vanadium on Mo's site in free-standing monolayer 2H-MoSe2; r2SCAN+rVV10 (remark: a lower bound, as the guest's own compounds aren't counted; not checked against measurements); formation energy when neutral (Mo-rich, with V from bcc V) 0.16 eV; formation energy when neutral (Se-rich, with V from bcc V) -1.88 eV
Pd on W's site in free-standing monolayer 2H-WSe2; hybrid DFT (HSE06) (remark: a hybrid suits the metal reservoir poorly; a lower bound, as the guest's own compounds aren't counted; not checked against measurements); formation energy when neutral (W-rich, with Pd from fcc Pd) 3.74 eV; formation energy when neutral (Se-rich, with Pd from fcc Pd) 1.79 eV
O2_Se in free-standing monolayer 1T-PtSe2; hybrid DFT (HSE06) (remark: depends on the cell's size; a hybrid suits the metal reservoir poorly; not checked against measurements); formation energy when neutral (from O2 gas and solid Se) 0.38 eV
Al adatom on a freestanding 2H-WS2 monolayer; r2SCAN+rVV10 (remark: depends on the cell's size; not checked against measurements); formation energy when neutral (from fcc Al) 2.56 eV
Se_S in free-standing monolayer 1T-SnS2; hybrid DFT (HSE06) (remark: not checked against measurements); formation energy when neutral (from solid Se and α-S) 0.10 eV
substitutional defect Ta_Mo in an unsupported 2H-MoTe2 sheet one monolayer thick; r2SCAN+rVV10 (remark: a lower bound, as the guest's own compounds aren't counted; not checked against measurements); formation energy when neutral (Mo-rich, with Ta from bcc Ta) -0.16 eV; formation energy when neutral (Te-rich, with Ta from bcc Ta) -0.82 eV
Ti_Hf in free-standing monolayer 1T-HfSe2; hybrid DFT (HSE06) (remark: not checked against measurements); formation energy when neutral (from hcp Ti and hcp Hf) 0.90 eV
single S vacancy in a freestanding 1T-ZrS2 monolayer; r2SCAN+rVV10 (remark: depends on the cell's size; not checked against measurements); formation energy when neutral (from α-S) 3.30 eV; formation energy when neutral (Zr-rich) 0.70 eV; formation energy when neutral (S-rich) 3.30 eV
N_S in free-standing monolayer 1T-HfS2; hybrid DFT (HSE06) (remark: depends on the cell's size; a lower bound, as the guest's own compounds aren't counted; not checked against measurements); formation energy when neutral (Hf-rich, with N from N2 gas) -0.44 eV; formation energy when neutral (S-rich, with N from N2 gas) 2.22 eV
substitutional defect Ag_S in an unsupported 2H-MoS2 sheet one monolayer thick; rev-vdW-DF2 (remark: not checked against measurements); formation energy when neutral (from fcc Ag and α-S) 3.34 eV
Ge atom occupying the B lattice site of a freestanding h-BN single layer; r2SCAN+rVV10 (remark: depends on the cell's size; a lower bound, as the guest's own compounds aren't counted; not checked against measurements); formation energy when neutral (B-rich, with Ge from diamond-structure Ge) 4.77 eV; formation energy when neutral (N-rich, with Ge from diamond-structure Ge) 2.08 eV